Calculated properties

| crystal | system | method | remark | result |
|---|---|---|---|---|
| the aqueous cleavage of the Si-N bond of Si(OH)3-NH2 (a cluster model of silicon nitride) by acid hydrolysis with H3O⁺ | 2 further explicit waters, etchant at 1 mol/L, associative path | PBE0-D3(BJ)/SMD//B3LYP-D4 | this method missed its lab check; ωB97M-V's Si-N barriers are far below those from measured etch rates | free energy of activation ΔG_act (25 °C, max. rise from reactants or any prior minimum) 30.2 kJ/mol; log₁₀(k_TST/s⁻¹) per bond (25 °C, [etchant] = 1 M) 7.5 |
| GeH2(OH)-GeH3 + HF reaction in water (Ge-Ge cleavage, Ge cluster model) | 3 additional explicit water molecules, 1 M etchant, associative mechanism | ωB97M-V/SMD//B3LYP-D4 | this method missed its lab check; ωB97M-V's barriers for Ge and SiGe are far above those from measured etch rates | free energy of activation ΔG_act (25 °C, max. rise from reactants or any prior minimum) 140.8 kJ/mol; log₁₀(k_TST/s⁻¹) per bond (25 °C, [etchant] = 1 M) -11.9; log_10 of the per-bond second-order Eyring rate constant (M⁻¹ s⁻¹) at 25 °C in the dilute limit -11.9 |
| Y–O bond cleavage in Y(OH)2(H2O)-OY(OH)2(H2O) (a cluster model of Y2O3) by H3PO4 in aqueous solution | alternative path (not the lowest found) with the incoming ligand adding to the metal first, 3 extra explicit waters, 1 M etchant | PBE0-D3(BJ)/SMD//B3LYP-D4 | this method missed its lab check; rough, as a constrained structure stands in for a saddle; the metal has fewer neighbors than in many solids, so may react far more easily than its film; the metal may hold too few waters; ωB97M-V's barriers on metals are below measured ones; forms with a further bridge, which can be much lower, were left out | free energy of activation ΔG_act (25 °C, max. rise from reactants or any prior minimum) 48.4 kJ/mol |
| cleavage of the Ge–O bond by HF in water for the GeF3-OSiH3 cluster model of oxidized SiGe | 1 M etchant plus 3 more explicit water molecules, associative channel, second alternative to the lowest channel identified | ωB97M-V/SMD//B3LYP-D4 | this method missed its lab check; rough, as a constrained structure stands in for a saddle | free energy of activation ΔG_act (25 °C, max. rise from reactants or any prior minimum) 44.6 kJ/mol |